Simulation summary

## alpha-quartz O₂Si, complex formed by hydrogen at an interstitial site and fluorine at an interstitial site, charge -1, spin 1/2, about C1 symmetry, nucleus: O with 2 Si at 1.61 Å, 2.31 Å from the atom with the most spin
DFT-HSE06 results
remark: this charge is never the stable one
net p spin on the atom (in its PAW sphere): 0.019 electrons

## 2H-AlN, complex formed by hydrogen at an interstitial site and a nitrogen vacancy, charge -1, spin 1/2, about C1 symmetry, nucleus: N with 4 Al at 1.87 to 1.92 Å, 4.8 Å from the atom with the most spin
DFT-HSE06 results
net p spin on the atom (in its PAW sphere): 0.024 electrons

## tetragonal SrTiO3 (I4/mcm), vacancy of O next to a vacancy of Ti, charge -1, spin 1/2, on the O site with 4 Sr and 2 Ti at a mean 2.49 Å, about C1 symmetry, nucleus: O with 1 Ti at 2.00 Å and 4 Sr at 2.49 to 3.06 Å, with the most spin
DFT-HSE06 results
remark: this charge is never the stable one; some of the distortion may be the host's own
net p spin on the atom (in its PAW sphere): 0.622 electrons

## beta-Si3N4 (P63/m), vacancy of N next to a vacancy of Si, charge +1, spin 1, on the N site with 3 Si at a mean 1.73 Å, about C1 symmetry, nucleus: N with 2 Si at 1.64 Å, 3.09 Å from the atom with the most spin
DFT-HSE06 results
net p spin on the atom (in its PAW sphere): 0.083 electrons

## orthorhombic N₂OSi₂ (Cmc2₁), iron-for-silicon substitution, charge -1, spin 5/2, about C1 symmetry, nucleus: N with 2 Si at 1.67 to 1.68 Å and 1 Fe at 1.91 Å, 1.91 Å from the atom with the most spin
DFT-HSE06 results
net p spin on the atom (in its PAW sphere): 0.097 electrons

## α-Al₂O₃, complex formed by a nitrogen-for-oxygen substitution and a carbon-for-oxygen substitution, charge 0, spin 1/2, about C1 symmetry, nucleus: O with 4 Al at 1.83 to 1.97 Å, 2.55 Å from the atom with the most spin
DFT-HSE06 results
net p spin on the atom (in its PAW sphere): 0.029 electrons

## HfSiO4 (I41/amd), Si on Hf's site, charge -1, spin 1/2, about C1 symmetry, nucleus: O with 1 Si at 1.60 Å and 1 Hf at 2.15 Å, 2.41 Å from the atom with the most spin
DFT-HSE06 results
net p spin on the atom (in its PAW sphere): 0.039 electrons

## monoclinic GaInO₄Zn (P2/m), complex formed by a zinc vacancy and an aluminum-for-zinc substitution, Ga and Zn ordered in rows, charge 0, spin 1/2, about C1 symmetry, nucleus: O with 1 Ga at 1.90 Å and 1 Zn at 2.00 Å, with the most spin
DFT-HSE06 results
remark: this charge is never the stable one
net p spin on the atom (in its PAW sphere): 0.676 electrons

## monoclinic HfO₂ (P2₁/c), complex formed by a silicon-for-hafnium substitution and a carbon-for-oxygen substitution, charge +3, spin 1/2, on the O site with 3 Hf at a mean 2.08 Å, about C1 symmetry, nucleus: O with 1 C at 1.38 Å and 2 Hf at 2.12 to 2.19 Å, 1.38 Å from the atom with the most spin
DFT-HSE06 results
net p spin on the atom (in its PAW sphere): 0.050 electrons

## anatase O₂Ti, iron-for-titanium substitution, charge +2, spin 2, about Cs symmetry, nucleus: O with 1 Fe at 1.84 Å and 2 Ti at 1.98 Å, 1.84 Å from the atom with the most spin
DFT-HSE06 results
remark: a lower, rearranged state exists
net p spin on the atom (in its PAW sphere): 0.006 electrons

## zincite (OZn), complex formed by a zinc vacancy and an aluminum-for-zinc substitution, charge 0, spin 1/2, about C1 symmetry, nucleus: O with 4 Zn at 1.96 to 1.99 Å, 3.0 Å from the atom with the most spin
DFT-HSE06 results
net p spin on the atom (in its PAW sphere): 0.029 electrons

## cassiterite (O₂Sn), magnesium-for-tin substitution, charge -1, spin 1/2, about Cs symmetry, nucleus: O with 2 Sn at 2.01 to 2.02 Å and 1 Mg at 2.08 Å, 2.92 Å from the atom with the most spin, mean of 2 alike
DFT-HSE06 results
net p spin on the atom (in its PAW sphere): 0.019 electrons

## wurtzite GaN (P63mc), Ga on N's site, charge -1, spin 1/2, about Cs symmetry, nucleus: N with 4 Ga at 1.91 to 1.98 Å, 3.27 Å from the atom with the most spin
DFT-HSE06 results
net p spin on the atom (in its PAW sphere): 0.018 electrons

## cubic In₂O₃, nitrogen-for-oxygen substitution, charge +3, spin 1, about C1 symmetry, nucleus: O with 1 N at 1.26 Å and 1 In at 2.37 Å, 1.26 Å from the atom with the most spin
DFT-HSE06 results
net p spin on the atom (in its PAW sphere): 0.469 electrons

## monoclinic HfO₄Zr (Pc), copper-for-hafnium substitution, polar orthorhombic phase, Hf and Zr in alternate (001) planes, charge 0, spin 3/2, about C1 symmetry, nucleus: O with 1 Cu at 1.96 Å and 2 Zr at 2.03 to 2.15 Å, 1.96 Å from the atom with the most spin
DFT-HSE06 results
remark: a lower, rearranged state exists
net p spin on the atom (in its PAW sphere): 0.185 electrons

## monoclinic O₂Zr, carbon-for-oxygen substitution, charge -1, spin 1/2, on the O site with 4 Zr at a mean 2.21 Å, about C1 symmetry, nucleus: O with 4 Zr at 2.14 to 2.32 Å, 2.69 Å from the atom with the most spin
DFT-HSE06 results
remark: this charge is never the stable one
net p spin on the atom (in its PAW sphere): 0.025 electrons

## rocksalt MgO, magnesium vacancy, charge -1, spin 1/2, about C4v symmetry, nucleus: O with 5 Mg at 2.14 to 2.22 Å, with the most spin
DFT-HSE06 results
remark: HSE06, which gave the structure, may spread the hole too far
net p spin on the atom (in its PAW sphere): 0.613 electrons

## rutile GeO2 (P42/mnm), vacancy of O, charge +1, spin 1/2, about C2v symmetry, nucleus: O with 3 Ge at 1.86 to 1.95 Å, 1.86 Å from the atom with the most spin
DFT-HSE06 results
remark: this charge is never the stable one
net p spin on the atom (in its PAW sphere): 0.064 electrons